First-principles data

According to HSE06, Cd3PFI2 in Pm has a computed band-gap energy of 1.57 eV.